According to PET-OMat-S (machine-learned potential), the (001) surface of MgZnO<sub>2</sub> in No. 141 (6.4 Å thick film) has a surface energy per unit area of 0.69 J/m².
According to PBEsol, the (100) surface of AuAg<sub>2</sub> in No. 71 (5.7 Å thick film) has a surface energy per unit area of 1.22 J/m².
According to PET-OMat-S (machine-learned potential), the (11-20) surface of CaBSi in No. 187 (10.6 Å thick film) has a surface energy per unit area of 1.35 J/m².
According to r²SCAN+rVV10, the (010) surface of OsTe<sub>2</sub> in No. 58 (12.8 Å thick film) (remark: doubtful: it includes the strain energy of another functional's geometry) has a surface energy per unit area of 1.37 J/m².
At the HSE06 level, the (110) surface of Ta3Cr in P4/mmm (8.9 Å film) (remark: doubtful: it includes the strain energy of another functional's geometry) shows a surface energy per unit area of 2.71 J/m².
At the HSE06 level, the (010) surface of NbW<sub>3</sub>Mo<sub>8</sub> in No. 65 (4.7 Å thick film) (remark: doubtful: it includes the strain energy of another functional's geometry) shows a surface energy per unit area of 4.12 J/m².
According to PBEsol, a (0001) slab of RbMo3Se3 in P63/m (film thickness 6.7 Å) has a surface energy per unit area of 0.95 J/m².
At the HSE06 level, the (010) surface of BaInTaO<sub>5</sub> in No. 15 (9.7 Å thick film) shows a surface energy per unit area of 1.99 J/m².
At the HISS level, the (100) surface of Sc<sub>2</sub>Pd<sub>2</sub>Ag in No. 127 (14.7 Å thick film) (remark: doubtful: it includes the strain energy of another functional's geometry) shows a surface energy per unit area of 1.43 J/m².
According to r2SCAN, the (010) surface of Y<sub>2</sub>GeAs in No. 63 (11.1 Å thick film) has a surface energy per unit area of 0.85 J/m².
At the PET-MAD-S 1.6 (machine-learned potential) level, the (100) surface of SrRuPF in No. 129 (10.0 Å thick film) shows a surface energy per unit area of 1.33 J/m².
According to PET-OMAD-S (machine-learned potential), the (10-11) surface of IrRh<sub>4</sub> in No. 166 (6.9 Å thick film) has a surface energy per unit area of 2.64 J/m².
At the WC level, the (10-10) surface of KSrBi in No. 194 (10.2 Å thick film) shows a surface energy per unit area of 0.89 J/m².
According to HISS, the (100) surface of Cd2SnGeAs4 in I-42m (14.7 Å film) (remark: doubtful: it includes the strain energy of another functional's geometry) has a surface energy per unit area of 0.74 J/m².
At the PET-MAD-S 1.6 (machine-learned potential) level, the (100) surface of In3Se2 in Fdd2 (9.1 Å film) shows a surface energy per unit area of 0.19 J/m².
At the LDA level, the (11-20) surface of CuSe<sub>2</sub> in No. 194 (9.5 Å thick film) (remark: doubtful: it includes the strain energy of another functional's geometry) shows a surface energy per unit area of 0.51 J/m².